Calculated properties

Crystal & Space group & Case & Functional & Remark & Result \\
\hline
MoN$_{2}$ (molybdenum dinitride) & P$\bar{6}$m2 & interstitial aluminum atom (Al$_{i}$) & DFT-r2SCAN & - & relaxation volume Ω$_{rel}$ of an interstitial aluminum atom 15.8 Å³; total magnetic moment of the cell with one extra Al atom relative to the pristine cell 0.00 Bohr magnetons \\
wurtzite cadmium telluride & P6$_{3}$mc & interstitial aluminum atom (Al$_{i}$) & r²SCAN+rVV10 & - & relaxation volume Ω$_{rel}$ of an interstitial aluminum atom 18.5 Å³; total magnetic moment of the cell with one extra Al atom relative to the pristine cell 0.00 Bohr magnetons \\
CrN$_{2}$ (chromium dinitride) & P6$_{3}$/mmc & interstitial aluminum atom (Al$_{i}$) & DFT-r2SCAN & - & relaxation volume Ω$_{rel}$ of an interstitial aluminum atom 20.2 Å³; total magnetic moment of the cell with one extra Al atom relative to the pristine cell 2.82 Bohr magnetons \\
InGaN$_{2}$ & Pmc2$_{1}$ & interstitial aluminum atom (Al$_{i}$) & DFT-r2SCAN & - & relaxation volume Ω$_{rel}$ of an interstitial aluminum atom 22.5 Å³; total magnetic moment of the cell with one extra Al atom relative to the pristine cell 0.00 Bohr magnetons \\
Fe7Co & Im-3m & interstitial Al & DFT-r2SCAN & with one Fe atom pushed out of its site & relaxation volume Ω$_{rel}$ of an interstitial aluminum atom 21.9 Å³ \\